Within PBEsol (partly with r2SCAN force constants) + T-matrix and Boltzmann transport, a hafnium substitutional on carbon (HfC) in 3C-silicon carbide (F4̄3m, cubic) (uncharged, Hf shifted off its lattice site, akin to an interstitial next to a vacancy, 1E20 defects per cm³) (remark: the same calculation in r2SCAN missed its lab check; may not be converged in the phonon mesh; from a small supercell, whose images affect the defect strongly) is found to have a 300 K lattice thermal conductivity with phonon MFPs boundary-limited to 20 nm of 24.3 W/m-K, a 300 K lattice thermal conductivity with phonon MFPs boundary-limited to 100 nm of 44.3 W/m-K and a 300 K lattice thermal conductivity with phonon MFPs boundary-limited to 1000 nm of 61.8 W/m-K.